Q: What does r²SCAN give for MgZnSeTe (Cc)?
A: The K0 is 49 GPa.